DFT results

| formula | space group | method | result | expt. |
|---|---|---|---|---|
| CaIn2Bi | P4mm | r²SCAN+rVV10 | density 7.06 g/cm³; cohesive energy 2.98 eV/atom; states at Fermi level 0.324 per eV per atom | - |
| Sc8N5 | R-3m | r²SCAN | density 3.81 g/cm³; energy above competing phases 43 meV/atom; cohesive energy 5.96 eV/atom; states at Fermi level 0.54 per eV per atom | - |
| CdSb4Te7 | P-3m1 | r²SCAN+D4 | density 6.41 g/cm³; energy above competing phases 13 meV/atom | - |
| rocksalt-derived Mg2NbN3 | C2/m | r²SCAN | density 4.88 g/cm³; energy above competing phases 17 meV/atom; cohesive energy 5.26 eV/atom | - |
| Ba2Ti6O13 | C2/m | r²SCAN | density 4.79 g/cm³; energy above competing phases -9 meV/atom; cohesive energy 6.65 eV/atom | - |
| NbCuGe | Pnma | r²SCAN | density 8.61 g/cm³; energy above competing phases 15 meV/atom; cohesive energy 5.06 eV/atom; states at Fermi level 0.10 per eV per atom | - |
| Y6RuSe5 | C2/m | HSE | density 5.78 g/cm³; energy above competing phases -32 meV/atom | - |
| Cu2SnTeSe2 | Imm2 | r²SCAN | density 5.89 g/cm³; energy above competing phases 27 meV/atom; cohesive energy 3.34 eV/atom; states at Fermi level 0.01 per eV per atom | - |
| wurtz-stannite AgCd2GaS4 | - | r²SCAN | density 4.69 g/cm³; energy above competing phases -1 meV/atom; cohesive energy 3.18 eV/atom | density 4.726 g/cm³ (orthorhombic, X-ray density) |
| Sb2AsSe2 | C2/m | r²SCAN+rVV10 | density 5.95 g/cm³; energy above competing phases -4 meV/atom; cohesive energy 3.01 eV/atom | - |
| CuAlSeS | Cc | r²SCAN+rVV10 | density 4.25 g/cm³; energy above competing phases 5 meV/atom; cohesive energy 4.26 eV/atom | - |
| ScS | P63/mmc | r²SCAN | density 3.60 g/cm³; energy above competing phases -54 meV/atom; cohesive energy 5.61 eV/atom; states at Fermi level 0.39 per eV per atom | ScS (Fm-3m): density 3.66 g/cm³ (x-ray) |
| Ba3(CO3)Cl4 | Pnma | r²SCAN | density 4.07 g/cm³; energy above competing phases -8 meV/atom; cohesive energy 5.23 eV/atom | - |
| FeTiSbO6 | P42nm | r²SCAN+U+rVV10 | density 5.48 g/cm³; energy above competing phases 6 meV/atom | - |
| NaCl-type HgTe | - | r²SCAN+rVV10 | density 9.87 g/cm³; energy above competing phases 94 meV/atom; cohesive energy 1.69 eV/atom; states at Fermi level 0.60 per eV per atom | HgTe (F-43m): cohesive energy 1.6 eV per atom (298 K); HgTe (coloradoite, F-43m): density 8.0855 g/cm³ (X-ray) |
| Mg2(BO3)F | Pnma | GGA-PBEsol | density 3.07 g/cm³; energy above competing phases 7 meV/atom | - |
| Ga2Te3 | Cc | vdW-DF-cx | density 5.61 g/cm³; energy above competing phases 1 meV/atom | Ga2Te3 (cubic, F-43m): density 5.57 g/cm³ (298 K) |
| AgCuZnSnSe4 | I-4 | r²SCAN+rVV10 | density 5.74 g/cm³; energy above competing phases 21 meV/atom; cohesive energy 3.33 eV/atom | - |
| SnSe2 | Fd-3m | r²SCAN | density 5.62 g/cm³; energy above competing phases 6 meV/atom; cohesive energy 3.19 eV/atom | SnSe2 (P-3m1): cohesive energy 3.03 eV per atom (heats of formation); SnSe2 (trigonal, P-3m1): density 6.01 g/cm³ |
| inverse perovskite Ti3InN | - | r²SCAN | density 6.13 g/cm³; energy above competing phases 28 meV/atom; cohesive energy 5.22 eV/atom; states at Fermi level 0.42 per eV per atom | density 6.15 g/cm³ (cubic, X-ray density) |
| HfZr2Bi3 | Cmcm | r²SCAN | density 10.90 g/cm³; energy above competing phases -9 meV/atom; cohesive energy 4.51 eV/atom; states at Fermi level 0.58 per eV per atom | - |
| CuZr4S8 | F-43m | r²SCAN | density 4.02 g/cm³; energy above competing phases -4 meV/atom; cohesive energy 5.53 eV/atom; states at Fermi level 0.28 per eV per atom | - |
| Mn13Ge2 | C2/m | r²SCAN | density 6.47 g/cm³; energy above competing phases 44 meV/atom; cohesive energy 3.36 eV/atom; states at Fermi level 0.61 per eV per atom | - |
| La5Pd5Cu2 | C2/m | r²SCAN | density 7.97 g/cm³; energy above competing phases 41 meV/atom; cohesive energy 4.67 eV/atom; states at Fermi level 0.61 per eV per atom | - |
| HfSe2S | P21/m | r²SCAN | density 6.60 g/cm³; energy above competing phases 6 meV/atom; cohesive energy 4.85 eV/atom | - |
| Na2Mg3F8 | C2/m | r²SCAN+rVV10 | density 2.83 g/cm³; energy above competing phases 49 meV/atom; cohesive energy 4.71 eV/atom | - |
| cubic Lu2Ge2O7 | - | r²SCAN+U | density 8.53 g/cm³; energy above competing phases -41 meV/atom | - |
| Sn3Te | P4/mmm | r²SCAN+rVV10 | density 6.81 g/cm³; energy above competing phases 67 meV/atom; cohesive energy 3.30 eV/atom; states at Fermi level 0.37 per eV per atom | - |
| Tm4HgS2 | Cmcm | r²SCAN | density 9.63 g/cm³; energy above competing phases -1 meV/atom; states at Fermi level 0.55 per eV per atom | - |
| Sr2CdP2 | Cmc21 | r²SCAN+rVV10 | density 4.35 g/cm³; energy above competing phases -65 meV/atom; cohesive energy 3.56 eV/atom | - |
| Na2PtTe2 | Cmc21 | r²SCAN+rVV10 | density 6.16 g/cm³; energy above competing phases 24 meV/atom; cohesive energy 3.46 eV/atom | - |
| ordered K1.5Na0.5MoO4 | C2/c | r²SCAN+rVV10 | density 3.32 g/cm³; energy above competing phases 1 meV/atom; cohesive energy 5.06 eV/atom | - |